First-principles data

compound	space group	system	functional	remark	result	expt.
ThNa2Rb2O4	C2/m, #12	neutral point defect V_O (3-fold site), 27-atom host supercell, chemical potentials taken from the elemental phases	r2SCAN+D3(BJ)	-	defect formation energy 6.1 eV	-
TiPd2Zn3	P4mm	(110) surface, 9.0 Å film	LDA	doubtful	work function 4.4 eV	-
Nb3HfCa4N8	R-3m, #166	neutral point defect H_i, 32-atom host supercell, chemical potentials taken from the elemental phases	PBEsol	-	defect formation energy 1.1 eV	-
(11-20) Al2PtCa surface	R3m, #160	8.6 Å slab	r2SCAN	-	work function 3.9 eV	-
BaSrSnS4	P21/m	-	HSE12s	-	computed band gap 3.4 eV	-
TlCs2Sb	Imm2, #44	-	r2SCAN	-	computed widest gap near the Fermi level 0.294 eV; computed gap between filled and empty levels 0.294 eV	-
BaSrAl2	Cmcm	-	PBEsol	-	density of states within about 0.2 eV of the Fermi level 0.688 states/eV per atom	-
(10-10) InCu surface	P6/mmm, #191	10.7 Å slab	PBEsol	doubtful	density of states within about 0.2 eV of the Fermi level 0.425 states/eV per atom	-
Ni6PtMn5	Pmmm, #47	neutral point defect V_Ni (next to 6 Mn, 4 Ni and 2 Pt), supercell of 24 atoms	PBEsol	-	mean outward shift of the defect site's first shell of neighbours -0.030 Å; largest shift of a host atom 0.165 Å	-
AgLuFr2Br6	I4/mmm, #139	point defect I_Br, sublattice concentration 1/18	SCAN+rVV10	doubtful: it includes the strain energy of another functional's geometry	substitution energy 0.7 eV	-
KNa2YBrCl5	P1	-	HSE06	-	volume 30 Å³/atom	-
Ni9Hf2As	P4/mmm, #123	point defect Bi_As, sublattice concentration 1/4	SOGGA	doubtful: it includes the strain energy of another functional's geometry	substitution energy 1.5 eV	-
portlandite (CaH2O2)	-	-	r2SCAN	-	lattice constant a 3.584 Å; lattice constant c 4.837 Å	a = 3.592, c = 4.906 Å (portlandite)
Ag2Pd4La	I4/mmm, #139	-	r2SCAN+SOC	-	density of states within about 0.4 eV of the Fermi level 0.373 states/eV per atom	-
CoIr2Sc3	Cmmm, #65	-	PBEsol	-	net moment 0.1 μB/atom	-
(101) Zn5NbHf4 surface	P4/mmm, #123	13.0 Å slab	BEEF-vdW	-	computed band gap 0.0 eV	-